Formula  Case  Method  Remark  C_Q (e²qQ/h) of ¹¹⁵In [MHz]
melt-quenched amorphous InGaZnO4 (quench rate 3 K/ps)  In atom (bonded to 6 O; 3.94 Å from the defect) at interstitial H (charge -1; as H on metal; nearest metals Ga at 1.6 Å, Zn at 1.8 Å, Zn at 2.5 Å, Ga at 2.6 Å and Zn at 2.7 Å)  HSE06 on r2SCAN geometries  such values missed their lab check, which had only other elements; a learned potential made the glass; usually not the lowest form at this charge  -275